Computed values

Crystal & Case & Theory & Remark & ΔE$_{seg}$ from a substitutional site in bulk CoSi$_{2}$ (negative = attractive) [eV] \\
\hline
substitutional S on the Co site at the coincidence-site interface of Si-terminated CoSi$_{2}$(111) and N-terminated WC-structured TaN(0001) & on the highest-compression Co site, 1 solute per 0.86 nm², 7:12 surface-cell ratio, 10.9° in-plane rotation, TaN under -2.2% and -2.2% strain & DFT-r2SCAN & not checked against measurements; an idealized interface, with no sites tried inside the TaN; a lower structure may exist; the clean interface may be only metastable & -0.20 \\